DFT results

We ran r2SCAN on r2SCAN+rVV10 geometries on hexagonal 2H-WSe₂ (P63/mmc) with W sites 4.17% occupied by Fe (6.7×10²⁰ dopants/cm³) (layered bulk, periodic neutral impurities, cell held at the host r2SCAN+rVV10 lattice, point group -6m2 at the dopant, SOC neglected) (remark: not checked against measurements) and found that its theoretical Eg (undoped host) is 1.136 eV.
When heavily doped Ge (Fd-3m) with S substituting for 0.781% of the host atoms (3.4×10²⁰ cm⁻³) (non-SOC calculation, ordered array of neutral impurities, host at its undoped r2SCAN lattice constants, conduction band edge defined at L) is calculated with HSE06 on r2SCAN geometries (remark: not checked against measurements; the band edge that is followed isn't the host's outermost in this method), the theoretical Eg (undoped host) is 0.736 eV.
We ran HSE06 on r2SCAN+rVV10 geometries on As_S-doped HfS₂ (P-3m1) at 5.56% site fraction, 1.7×10²¹ As/cm³ (layered bulk, periodic dopants (q = 0), undoped r2SCAN+rVV10 cell, w/o SOC) (remark: not checked against measurements) and found that its theoretical Eg (undoped host) is 1.851 eV and its theoretical gap between occupied and unoccupied bands of the doped supercell at the sampled k-points is 0.401 eV.
When MgZnO₂ in space group Pmc2₁ with 3.12% Si substitution on the Zn sublattice, 6.6×10²⁰ cm⁻³ (ordered alloy, periodically repeated neutral dopants, lattice constants fixed at the undoped r2SCAN values, no SOC) is calculated with TASK on r2SCAN geometries (remark: not checked against measurements), the theoretical Eg (undoped host) is 3.782 eV.
We ran TASK on r2SCAN geometries on AlP (F-43m) at 6.25% Mg occupancy of the Al site (1.5×10²¹ Mg atoms per cm³) (neutral dopants on a regular lattice, r2SCAN cell of the dopant-free crystal, SOC off) (remark: not checked against measurements) and found that its theoretical Eg (undoped host) is 2.491 eV.
We ran HSE06 on r2SCAN geometries on cubic SrTiO₃ (Pm-3m) doped with Y on 6.25% of the Sr sites (1.0×10²¹ cm⁻³) (neutral dopants on a regular lattice, r2SCAN cell of the dopant-free crystal, SOC off) (remark: not checked against measurements) and found that its theoretical Eg (undoped host) is 3.306 eV.